First-principles data

Calculations on a surface Ru atom (bonded to 9 Ru, and to W of the adsorbate; level with the adsorbate-free surface's top heavy atom; one of 2 alike) beside the adsorbed product of the step WCl4* → WCl3* + Cl* (earlier: WCl5 dissociates at its bond to Cl) on bare Ru(0001) slab (θ = 0.99 nm⁻²) with PBEsol ΔSCF on r²SCAN+rVV10 geometries (remark: its lab check passed, but had no case like this; the product may have lower forms) yield a core-level Ru 3d5/2 binding energy (from the Fermi level, calibrated to one measured line) of 279.73 eV and a core-level Ru 3d5/2 binding-energy shift (relative to the substrate's own line) of -0.26 eV.